Q: What does DFT (r2SCAN) give for tetragonal Ce2Ni5C3 (P4/mbm)?
A: The density is 7.57 g/cm³, the formation energy with respect to competing phases is -4 meV/atom, the cohesive energy is 5.71 eV/atom and the total density of states (TDOS) at E_F is 0.72 per eV per atom.

Q: What does DFT (r2SCAN) give for trigonal MoNiP8(10-12) surface (P-31c) (no spin)?
A: The surface formation energy is 1.02 J/m^2.